Simulation summary

According to HSE, V_O–H complex near the a-SiO2/a-InGaZnO4 interface, model 2 (3.4 Å into the a-InGaZnO4 from interface 2) (remark: one site in one model; includes a wider rearrangement of the stack; a lower structure may be missing; the passivant doesn't stay bonded at the defect; not checked against measurements) has a hydrogen binding energy (positive when bound, relative to the free atom) for a charge-conserving reaction at q = +2 of 3.00 eV.